According to r2SCAN meta-GGA, BaTa2O6 in C2/m has a one-third of the trace of the high-frequency dielectric tensor of 3.658 and a long-wavelength index of refraction (isotropic average) of 1.913.
According to r2SCAN meta-GGA, AlCd2NO2 in Cmc2_1 (remark: doubtful) has a one-third of the trace of the high-frequency dielectric tensor of 4.868 and a long-wavelength index of refraction (isotropic average) of 2.206.